First-principles data

According to LAK on r²SCAN geometries, an O atom (bonded to 3 Ga; 2.43 Å from the defect) at interstitial H (charge -1; as H on metal; nearest metals Ga at 1.7 Å, Ga at 1.8 Å, Ga at 2.6 Å, Ga at 3.2 Å and Ga at 3.4 Å) in amorphous Ga2O3 (remark: such values missed their lab check; a learned potential made the glass; usually not the lowest form at this charge) has a quadrupole coupling C_Q of ¹⁷O of 5.59 MHz.